Crystal	Case	Functional	Remark	Hydrogen-bond length from H to O [Å]
hydroxylated (-111) surface of monoclinic ZrO2 with 4.5 bridging OH groups per nm²	band of the O-H stretch of weakly hydrogen-bonded OH bonded to two Zr (one mode per cell) at the reacting site after the step O-H* + HfCl4 → O-HfCl3* + HCl, in-plane cell area of 1.3 nm²	r2SCAN+rVV10	the product may have lower forms	2.38